Simulation summary

tetragonal Ba4 Bi1 Br1 S1 Te1 (space group I-4m2)
functional: rVV10
formation enthalpy: -1.78 eV per atom

AgCdHgGaTe4 (space group I-4)
functional: LDA
formation enthalpy: -0.24 eV per atom

monoclinic indium aluminum gallium phosphide InAlGaP3 (space group Cc)
functional: PET-OMAD-S (machine-learned potential)
formation enthalpy: -0.38 eV per atom

monoclinic lanthanum lutetium niobium oxide LaLuNb2O8 (space group Cm), ε_biax = -1% in the (001) plane
functional: r2SCAN
largest O–ligand distance in the first coordination shell: 2.394 Å
ε⊥ (normal to the (001) plane): 0.863 %

orthorhombic Hg3 Se2 Te3 Zn2 (space group Imm2)
functional: r2SCAN
remark: without LO-TO splitting
top zone-centre optical mode: 190 cm^-1

CaLa3Al8 (space group P3m1)
functional: r2SCAN+SOC
formation enthalpy: -0.48 eV per atom

Sn4SSeTe2 (space group R3m), +3.6% biaxial strain in the (11-20) plane
functional: r2SCAN
average volume per atom: 31.0 Å3/atom

LaPd2Ag3 (space group P6/mmm)
functional: PBEsol
N(E) within ~0.2 eV of EF: 0.287 states/eV per atom
polycrystalline shear modulus in the Voigt-Reuss-Hill approximation: 44.67 GPa
isotropic Young's modulus in the Voigt–Reuss–Hill (VRH) scheme: 118.7 GPa
elastic stiffness c11: 175.0 GPa
elastic stiffness c12: 93.65 GPa
elastic stiffness c13: 74.29 GPa